Simulation summary

Compound	Space group	Case	Functional	Remark	Result
SrSnF6	R-3, #148	-	SOGGA11	doubtful	formation energy -2.92 eV/atom
WTaTiC3	P-6, #174	-	HISS	-	elastic constant C33 863.5 GPa; elastic constant C44 84.91 GPa; Poisson's ratio (Hill average) 0.309; longitudinal speed of sound in a polycrystal 6.619 km/s; transverse speed of sound in a polycrystal 3.481 km/s; elastic Debye temperature 526.1 K
ordered Mg0.5Zn0.5O	P63mc, #186	P = 3 GPa	vdW-DF-C09	-	volume 11.8 Å³/atom
MgIrPtZn	F-43m	-	HSE06	doubtful: it includes the strain energy of another functional's geometry	formation energy -0.58 eV/atom